Simulation summary

formula  space group  system  theory  result
RuNiLa3  No. 59  Ru-99 Mossbauer data  r²SCAN  chemical isomer shift of Ru relative to ruthenium metal 0.06 mm/s; Mössbauer quadrupole coupling of ruthenium 0.32 mm/s; principal EFG component Vzz at the Ru site 4.17 ×10²¹ V/m²; electric field gradient asymmetry η at the ruthenium nucleus 0.24
InRuTh  No. 12  Ru-99 Mossbauer data  r²SCAN  chemical isomer shift of Ru relative to ruthenium metal -0.25 mm/s; Mössbauer quadrupole coupling of ruthenium 1.54 mm/s; principal EFG component Vzz at the Ru site 19.9 ×10²¹ V/m²; electric field gradient asymmetry η at the ruthenium nucleus 0.56
Ru2ScSr6O12  No. 12  Ru-99 Mossbauer data  r²SCAN  chemical isomer shift of Ru relative to ruthenium metal -0.08 mm/s; Mössbauer quadrupole coupling of ruthenium 0.34 mm/s; principal EFG component Vzz at the Ru site 4.41 ×10²¹ V/m²; electric field gradient asymmetry η at the ruthenium nucleus 0.81
RuFe2V  No. 216  Ru-99 Mossbauer data  r²SCAN  chemical isomer shift of Ru relative to ruthenium metal 0.07 mm/s; Mössbauer quadrupole coupling of ruthenium 0.00 mm/s
HfTa2Ru  Immm  99Ru Mössbauer spectrum  r²SCAN  chemical isomer shift of Ru relative to ruthenium metal -0.03 mm/s; Mössbauer quadrupole coupling of ruthenium 0.41 mm/s; principal EFG component Vzz at the Ru site 5.30 ×10²¹ V/m²; electric field gradient asymmetry η at the ruthenium nucleus 0.95
Ru2Y3  No. 139  Ru-99 Mossbauer data  r²SCAN+rVV10  chemical isomer shift of Ru relative to ruthenium metal -0.11 mm/s; Mössbauer quadrupole coupling of ruthenium 0.20 mm/s; principal EFG component Vzz at the Ru site 2.61 ×10²¹ V/m²; electric field gradient asymmetry η at the ruthenium nucleus 0.00
RuTi4S8  No. 12  Ru-99 Mossbauer data  r²SCAN  chemical isomer shift of Ru relative to ruthenium metal -0.61 mm/s; Mössbauer quadrupole coupling of ruthenium 0.25 mm/s; principal EFG component Vzz at the Ru site 3.29 ×10²¹ V/m²; electric field gradient asymmetry η at the ruthenium nucleus 0.46
Y2Ru2In  P4/mbm  99Ru Mössbauer spectrum  r²SCAN  chemical isomer shift of Ru relative to ruthenium metal -0.10 mm/s; Mössbauer quadrupole coupling of ruthenium -0.53 mm/s; principal EFG component Vzz at the Ru site -6.78 ×10²¹ V/m²; electric field gradient asymmetry η at the ruthenium nucleus 0.71
RuCu2Ac3O9  No. 12  Ru-99 Mossbauer data  r²SCAN  chemical isomer shift of Ru relative to ruthenium metal 0.02 mm/s; Mössbauer quadrupole coupling of ruthenium 0.25 mm/s; principal EFG component Vzz at the Ru site 3.20 ×10²¹ V/m²; electric field gradient asymmetry η at the ruthenium nucleus 0.45
GaRhRuMn  No. 216  Ru-99 Mossbauer data  r²SCAN  chemical isomer shift of Ru relative to ruthenium metal -0.45 mm/s; Mössbauer quadrupole coupling of ruthenium -0.04 mm/s; principal EFG component Vzz at the Ru site -0.55 ×10²¹ V/m²; electric field gradient asymmetry η at the ruthenium nucleus 0.00
Ru2MgBa3O9  No. 164  Ru-99 Mossbauer data  r²SCAN  chemical isomer shift of Ru relative to ruthenium metal 0.00 mm/s; Mössbauer quadrupole coupling of ruthenium -0.05 mm/s; principal EFG component Vzz at the Ru site -0.62 ×10²¹ V/m²; electric field gradient asymmetry η at the ruthenium nucleus 0.00
CuRuLa2  No. 38  Ru-99 Mossbauer data  r²SCAN  chemical isomer shift of Ru relative to ruthenium metal 0.04 mm/s; Mössbauer quadrupole coupling of ruthenium -0.35 mm/s; principal EFG component Vzz at the Ru site -4.49 ×10²¹ V/m²; electric field gradient asymmetry η at the ruthenium nucleus 0.33
YNiRu2B  P4/mmm  99Ru Mössbauer spectrum  r²SCAN  chemical isomer shift of Ru relative to ruthenium metal -0.27 mm/s; Mössbauer quadrupole coupling of ruthenium -0.76 mm/s; principal EFG component Vzz at the Ru site -9.81 ×10²¹ V/m²; electric field gradient asymmetry η at the ruthenium nucleus 0.83
RuMnAs  No. 62  Ru-99 Mossbauer data  r²SCAN  chemical isomer shift of Ru relative to ruthenium metal -0.49 mm/s; Mössbauer quadrupole coupling of ruthenium -0.24 mm/s; principal EFG component Vzz at the Ru site -3.04 ×10²¹ V/m²
Ru2WSc  No. 123  Ru-99 Mossbauer data  r²SCAN  chemical isomer shift of Ru relative to ruthenium metal -0.05 mm/s; Mössbauer quadrupole coupling of ruthenium 0.32 mm/s; principal EFG component Vzz at the Ru site 4.16 ×10²¹ V/m²; electric field gradient asymmetry η at the ruthenium nucleus 0.00
Ca2ZnRuO6  C2/m  99Ru Mössbauer spectrum  r²SCAN  chemical isomer shift of Ru relative to ruthenium metal 0.29 mm/s; Mössbauer quadrupole coupling of ruthenium -0.23 mm/s; principal EFG component Vzz at the Ru site -3.03 ×10²¹ V/m²; electric field gradient asymmetry η at the ruthenium nucleus 0.29
RuCaF5  No. 15  Ru-99 Mossbauer data  r²SCAN  chemical isomer shift of Ru relative to ruthenium metal -0.77 mm/s; Mössbauer quadrupole coupling of ruthenium -1.40 mm/s; principal EFG component Vzz at the Ru site -18.1 ×10²¹ V/m²; electric field gradient asymmetry η at the ruthenium nucleus 0.61
RuPb2Cl8  No. 12  Ru-99 Mossbauer data  r²SCAN+rVV10  chemical isomer shift of Ru relative to ruthenium metal -0.40 mm/s; Mössbauer quadrupole coupling of ruthenium 0.79 mm/s; principal EFG component Vzz at the Ru site 10.3 ×10²¹ V/m²; electric field gradient asymmetry η at the ruthenium nucleus 0.09
PdRuTi2  No. 123  Ru-99 Mossbauer data  r²SCAN  chemical isomer shift of Ru relative to ruthenium metal 0.08 mm/s; Mössbauer quadrupole coupling of ruthenium 0.26 mm/s; principal EFG component Vzz at the Ru site 3.30 ×10²¹ V/m²; electric field gradient asymmetry η at the ruthenium nucleus 0.00
Rh5RuNi2  No. 139  Ru-99 Mossbauer data  r²SCAN  chemical isomer shift of Ru relative to ruthenium metal -0.08 mm/s; Mössbauer quadrupole coupling of ruthenium 0.05 mm/s; principal EFG component Vzz at the Ru site 0.63 ×10²¹ V/m²; electric field gradient asymmetry η at the ruthenium nucleus 0.00
Zn3RuZr4  No. 123  Ru-99 Mossbauer data  r²SCAN  chemical isomer shift of Ru relative to ruthenium metal 0.02 mm/s; Mössbauer quadrupole coupling of ruthenium -0.21 mm/s; principal EFG component Vzz at the Ru site -2.71 ×10²¹ V/m²; electric field gradient asymmetry η at the ruthenium nucleus 0.00
RuCa2SbO6  No. 14  Ru-99 Mossbauer data  r²SCAN  chemical isomer shift of Ru relative to ruthenium metal -0.66 mm/s; Mössbauer quadrupole coupling of ruthenium -1.32 mm/s; principal EFG component Vzz at the Ru site -17.1 ×10²¹ V/m²; electric field gradient asymmetry η at the ruthenium nucleus 0.55
CaRuRhGe2  I-4m2  99Ru Mössbauer spectrum  r²SCAN  chemical isomer shift of Ru relative to ruthenium metal -0.49 mm/s; Mössbauer quadrupole coupling of ruthenium 0.16 mm/s; principal EFG component Vzz at the Ru site 2.12 ×10²¹ V/m²; electric field gradient asymmetry η at the ruthenium nucleus 0.00
Al2CuRu  No. 123  Ru-99 Mossbauer data  r²SCAN  chemical isomer shift of Ru relative to ruthenium metal -0.39 mm/s; Mössbauer quadrupole coupling of ruthenium -0.35 mm/s; principal EFG component Vzz at the Ru site -4.53 ×10²¹ V/m²; electric field gradient asymmetry η at the ruthenium nucleus 0.00
Al4RuBa  No. 51  Ru-99 Mossbauer data  r²SCAN  chemical isomer shift of Ru relative to ruthenium metal -0.22 mm/s; Mössbauer quadrupole coupling of ruthenium 0.41 mm/s; principal EFG component Vzz at the Ru site 5.30 ×10²¹ V/m²; electric field gradient asymmetry η at the ruthenium nucleus 0.05
SmRuGe  P4/nmm  99Ru Mössbauer spectrum  r²SCAN  chemical isomer shift of Ru relative to ruthenium metal -0.39 mm/s; Mössbauer quadrupole coupling of ruthenium 0.33 mm/s; principal EFG component Vzz at the Ru site 4.23 ×10²¹ V/m²; electric field gradient asymmetry η at the ruthenium nucleus 0.00
La2Ru  C2/m  99Ru Mössbauer spectrum  r²SCAN+rVV10  chemical isomer shift of Ru relative to ruthenium metal 0.16 mm/s; Mössbauer quadrupole coupling of ruthenium -0.77 mm/s; principal EFG component Vzz at the Ru site -9.95 ×10²¹ V/m²; electric field gradient asymmetry η at the ruthenium nucleus 0.58
Ru3Y3Ce  No. 160  Ru-99 Mossbauer data  r²SCAN  chemical isomer shift of Ru relative to ruthenium metal -0.09 mm/s; Mössbauer quadrupole coupling of ruthenium 0.90 mm/s; principal EFG component Vzz at the Ru site 11.6 ×10²¹ V/m²; electric field gradient asymmetry η at the ruthenium nucleus 0.29